formula; space group; system; theory; remark; result
gaseous TiCl3(OtBu)⁻; -; doublet, anion of: (tert-butoxo)trichlorotitanium; ωB97X-D3(BJ); -; zero-point energy E_ZP 3.526 eV
Pca2₁ Hf0.5Zr0.5O2 with 3.12% Zn on cation sites, compensated by vacancies on 1.56% of O sites; -; (001) layer strained biaxially by -2%, random alloy modelled by a single Zr16Hf15ZnO63 SQS, no domain walls, long axis as 1 and polarization direction as 3, fluorite taken as the nonpolar reference; r²SCAN+rVV10; not checked against measurements; "e33 -0.77 C/m2; e31 -0.78 C/m2; e32 -1.87 C/m2; e15 -0.04 C/m2; e24 0.80 C/m2"
cyclo[CCH(O)CHCHCH](ads) + O(ads) → cyclo[CCCH(O)CHCH](ads) + OH(ads) on Ru(10-15); -; -; optB88-vdW//rev-vdW-DF2; the same calculation in rev-vdW-DF2 missed its lab check; energy barrier measured from the isolated adsorbed reactants 1.62 eV
hydroxylated α-quartz SiO2(0001) (9.7 geminal OH/nm²); -; "surface O atom (bonded to Si; accepting an H bond from N, accepting an H bond from O; 0.3 Å below the adsorbate-free surface's top heavy atom) beside reacted HfCp(NMe2)3 (turned into C11H25HfN3 (with H2 from the slab, on O)), surface coverage 0.70 nm⁻²"; r²SCAN on r²SCAN+rVV10 geometries; other products may be lower; "ground-state Bader charge of O -1.52 e; final-state Bader charge of O, including the core-hole charge -0.86 e"
oxidation of the Si–H bond in the SiGe cluster model SiH(GeH3)F–H by HO2⁻ in water; -; reactants plus 3 explicit H2O, etchant conc. 1 M, multistep oxidative route; PBE0-D3(BJ)/SMD//B3LYP-D4; "this method missed its lab check; no saddle was found, so a constrained structure stands in for it; in ωB97M-V/SMD it lies below a neighboring minimum, so is no barrier from that side"; Gibbs free energy of the first transition state (Si-O bond formation) relative to the separated reactants at 25 °C 22.4 kJ mol⁻¹
beta-Ga2O3; C2/m; Zn on Ga's site, tetrahedral Ga site, charge -1, no free-carrier scattering, 1e20 defects/cm³, averaged over directions; HSE06 (partly with r²SCAN force constants) + T-matrix and Boltzmann transport; "the same calculation in r2SCAN missed its lab check on dopants that give free carriers; the defect's scattering is probably a little low"; lattice thermal conductivity at 300 K with defect scattering from force-constant changes only 15.4 W/(m K)
clean Co(0001); -; "surface Co atom (bonded to H and 9 Co; level with the adsorbate-free surface's top heavy atom; one of 2 alike) beside reacted SiH(NMe2)3 (split into C6H18N3Si (on Co) and H (on Co)), surface coverage 1.19 nm⁻²"; RPBE ΔSCF on r²SCAN+rVV10 geometries; "its lab check passed, but had no case like this; other products may be lower; about the mean of a spin-split line"; XPS chemical shift of Co 2p3/2 from the substrate component -0.15 eV
5-fold site on the GaF3(01-12) surface; -; reaction Ga* + 3 F* + Hacac(g) → Ga vacancy + GaF2(acac)(g) + HF(g) at a top Ga atom (originally bonded to 5 F), simulation cell with a 2.01 nm² cross-section parallel to the surface; r²SCAN+rVV10; this method missed its lab check on which materials etch; overall reaction energy, normalised to the number of atoms removed 3.66 eV
underdense amorphous InGaZnO4 of density 5.24 g/cm³; -; "O atom (bonded to 2 In, 1 Ga and 1 Zn; 3.83 Å from the defect) at an O vacancy (charge +2; the missing O was bonded to 1 In, 1 Ga and 1 Zn; nearest metals In at 2.6 Å, Zn at 2.9 Å and Zn at 3.4 Å)"; HSE06 on r²SCAN geometries; "such values missed their lab check; a learned potential made the glass; includes a lasting rearrangement of the glass"; ¹⁷O quadrupolar coupling constant C_Q 5.73 MHz
hydroxylated (-111) surface of monoclinic HfO2 with 2.3 terminal and 2.3 bridging OH groups per nm²; -; "C atom (in C3H9HfNO; bonded to 3 H and C) of the adsorbed product of the step (O)2Hf(NEtMe)2* + H2O → (O)2Hf(NEtMe)(OH)* + HNEtMe (earlier: Hf(NEtMe)4 binds at O-H and loses NEtMe as HNEtMe, then the grafted group loses NEtMe as HNEtMe to another O-H), surface coverage 0.76 nm⁻²"; PBEsol ΔSCF on r²SCAN+rVV10 geometries; "its lab check passed, but had no case like this; the product may have lower forms"; C 1s core ionization energy (relative to the vacuum level of the surface with no adsorbate, calibrated using one experimental peak) 290.11 eV
NiAl (CsCl prototype), Σ3 (112)[1-10] symmetric tilt grain boundary, Si on Al site; -; substituted for Al where the boundary is most open, one solute atom per 0.80 nm² of grain boundary; r2SCAN; not checked against measurements; energy change on moving the solute from a substitutional site in bulk NiAl to the segregation site 0.03 eV
reaction Mo((CH3)3CN)2Cl2(g) + 4 (CH3)3CNH2(g) → Mo(s) + 6 HCN(g) + 18 CH3(g) + 2 HCl(g); -; -; optB88-vdW//rev-vdW-DF2; this method missed its lab check, putting depositions too far uphill; "ΔE_elec of reaction 46.61 eV; free energy of reaction, ΔG_r, at 200 °C and a partial pressure of 1 bar for each gas 26.85 eV; free energy of reaction, ΔG_r, at 300 °C and a partial pressure of 1 bar for each gas 23.43 eV; free energy of reaction, ΔG_r, at 400 °C and a partial pressure of 1 bar for each gas 20.02 eV"
Zr(NMe2)4 adsorbed on amorphous Al2O3 with 7.2 OH per nm²; -; molecular adsorbate, areal density 0.45 nm⁻²; r²SCAN+rVV10; "one small patch, and a learned potential made the glass; the surface is metastable, as it has a lower form; at best metastable, as a reacted form is lower in r2SCAN+rVV10"; "Bader charge on the adsorbate (net, positive for electron loss) 0.04 e; vacuum energy level shift on adsorption -0.38 eV"
reactant complex of the gas-phase reaction Hf(MeCp)2(CH3)2 + HOSiH2OSiH2OH → Hf(OSiH2OSiH2OH)(MeCp)2(CH3) + CH4; -; "singlet; second reactant: a molecular model of a pair of neighbouring silanols; surface modeled: silica"; PBE0-D3(BJ)//ωB97X-D3(BJ); not checked against measurements; enthalpy relative to the separated reactants at 298 K -32.4 kJ mol⁻¹
cadmium–xenon neutral-atom pair in isolation; -; for the lowest-energy unrestricted determinant found; scalar-relativistic r²SCAN; -; "difference between the numbers of majority- and minority-spin electrons at 2.6 Å 0.00; difference between the numbers of majority- and minority-spin electrons at 2.8 Å 0.00; difference between the numbers of majority- and minority-spin electrons at 3 Å 0.00; difference between the numbers of majority- and minority-spin electrons at 3.25 Å 0.00; difference between the numbers of majority- and minority-spin electrons at 3.5 Å 0.00; difference between the numbers of majority- and minority-spin electrons at 3.75 Å 0.00"
clean W(110); -; "bis(cyclopentadienyl)dimethylhafnium adsorbed on a full inhibitor layer of butanethiol (bound by BuSH → C4H9* + S* + ½ H2; 2.7 per nm²), cell footprint 1.48 nm²"; r²SCAN+rVV10; not checked against measurements; adsorption energy of the intact molecule, negative when bound -0.78 eV